DFT results

We ran RPBE//rev-vdW-DF2 on the reaction MoOCl* → MoCl* + O* on Mo(110) precovered with 10.7 O per nm² (1.12 nm² cell) (remark: the layer has a lower arrangement that the search missed; the barrier may be too high, as the path starts above the reactants' lowest state; the saddle has no imaginary mode on a rigid slab; the layer rearranges into a higher form than its reference, and a lower one may exist) and found that its coverage-induced shift of the transition-state energy from its clean-surface value, both relative to the gas phase is 2.38 eV.
We ran RPBE//rev-vdW-DF2 on the reaction Ru(EtCp)2* → Ru(cyclo[C(CHCH3)CHCHCHCH])(EtCp)* + H* on Ru(0001) precovered with 7.5 O per nm² (simulation cell of 1.59 nm² in the surface plane) (remark: the barrier may be too high, as the path starts above the reactants' lowest state) and found that its coverage-induced shift of the transition-state energy from its clean-surface value, both relative to the gas phase is 0.49 eV.